| Formula | Symmetry | System | Theory | Result |
|---|---|---|---|---|
| monoclinic HfO2 | P21/c | interstitial H next to interstitial H, charge 0, C1 symmetry, atom: one of the defect's two H, with 1 H and 1 Hf as neighbours | r2SCAN | largest wavenumber from the one-atom partial Hessian (rest of the lattice frozen) 3120 cm⁻¹; middle principal Einstein frequency of the atom with the rest of the lattice held fixed 1035 cm⁻¹; Einstein wavenumber along the softest principal axis (all other atoms fixed) 470 cm⁻¹ |
| 4H-SiC | P6_3mc, no. 186 | oxygen in an interstitial position adjacent to the carbon self-interstitial, 4H polytype, charge 0, C1 symmetry, atom: the defect's O, with 1 C and 2 Si as neighbours | r2SCAN | largest wavenumber from the one-atom partial Hessian (rest of the lattice frozen) 938 cm⁻¹; middle principal Einstein frequency of the atom with the rest of the lattice held fixed 675 cm⁻¹; Einstein wavenumber along the softest principal axis (all other atoms fixed) 311 cm⁻¹ |
| alpha-quartz SiO2 | P3221 | P on Si's site, charge +1, C2 symmetry, atom: the defect's P, with 4 O as neighbours | RPBE at r²SCAN's lattice | largest wavenumber from the one-atom partial Hessian (rest of the lattice frozen) 749 cm⁻¹ |
| HfSiO4 | I4_1/amd, no. 141 | hydrogen in an interstitial position adjacent to a nitrogen-for-oxygen substitution, charge +2, C1 symmetry, atom: the defect's H, with 1 N as neighbours | r2SCAN | largest wavenumber from the one-atom partial Hessian (rest of the lattice frozen) 3183 cm⁻¹; middle principal Einstein frequency of the atom with the rest of the lattice held fixed 1383 cm⁻¹; Einstein wavenumber along the softest principal axis (all other atoms fixed) 897 cm⁻¹ |
| wurtzite AlN | - | hydrogen in an interstitial position adjacent to a carbon-for-nitrogen substitution, charge 0, Cs symmetry, atom: the defect's H, with 1 C as neighbours | r2SCAN | largest wavenumber from the one-atom partial Hessian (rest of the lattice frozen) 2951 cm⁻¹; middle principal Einstein frequency of the atom with the rest of the lattice held fixed 816 cm⁻¹; Einstein wavenumber along the softest principal axis (all other atoms fixed) 775 cm⁻¹ |
| diamond cubic Si | Fd-3m, no. 227 | lithium in an interstitial position, charge +1, Td symmetry, atom: the defect's Li, with 10 Si as neighbours | PBEsol at r²SCAN's lattice | ω_E (stiffest axis, all other atoms clamped, 64-site cell, 1 k-point) 394 cm⁻¹ |
| zinc-blende SiGe | F-43m, no. 216 | silicon self-interstitial, an ordered alloy, charge 0, C1 symmetry, atom: the defect's Si, with 4 Si and 1 Ge as neighbours | r2SCAN | largest wavenumber from the one-atom partial Hessian (rest of the lattice frozen) 366 cm⁻¹; middle principal Einstein frequency of the atom with the rest of the lattice held fixed 352 cm⁻¹; Einstein wavenumber along the softest principal axis (all other atoms fixed) 285 cm⁻¹ |
| β-Si3N4 | - | carbon-for-nitrogen substitution, charge 0, C3h symmetry, atom: the defect's C, with 3 Si as neighbours | RPBE at r²SCAN's lattice | largest wavenumber from the one-atom partial Hessian (rest of the lattice frozen) 908 cm⁻¹ |
| wurtzite GaN | P6_3mc, no. 186 | scandium-for-gallium substitution adjacent to a magnesium-for-gallium substitution, charge -1, Cs symmetry, atom: the defect's Mg, with 4 N as neighbours | r2SCAN | largest wavenumber from the one-atom partial Hessian (rest of the lattice frozen) 401 cm⁻¹; middle principal Einstein frequency of the atom with the rest of the lattice held fixed 400 cm⁻¹; Einstein wavenumber along the softest principal axis (all other atoms fixed) 390 cm⁻¹ |
| bixbyite In2O3 | Ia-3 | Al on In's site next to interstitial H, charge +1, C1 symmetry, atom: the defect's Al, with 6 O and 1 H as neighbours | r2SCAN | largest wavenumber from the one-atom partial Hessian (rest of the lattice frozen) 404 cm⁻¹; middle principal Einstein frequency of the atom with the rest of the lattice held fixed 376 cm⁻¹; Einstein wavenumber along the softest principal axis (all other atoms fixed) 323 cm⁻¹ |
| zinc-blende GaP | - | nitrogen-for-phosphorus substitution, charge 0, Td symmetry, atom: the defect's N, with 4 Ga as neighbours | r2SCAN | largest wavenumber from the one-atom partial Hessian (rest of the lattice frozen) 464 cm⁻¹; middle principal Einstein frequency of the atom with the rest of the lattice held fixed 463 cm⁻¹; Einstein wavenumber along the softest principal axis (all other atoms fixed) 463 cm⁻¹ |
| indium gallium zinc oxide InGaZnO4 | P2/m, no. 10 | oxygen self-interstitial adjacent to a silicon-for-gallium substitution, Ga and Zn ordered in rows, charge +1, C1 but nearly Cs symmetry, atom: the defect's O, with 1 O, 1 Si and 1 In as neighbours | r2SCAN | largest wavenumber from the one-atom partial Hessian (rest of the lattice frozen) 751 cm⁻¹; middle principal Einstein frequency of the atom with the rest of the lattice held fixed 613 cm⁻¹; Einstein wavenumber along the softest principal axis (all other atoms fixed) 289 cm⁻¹ |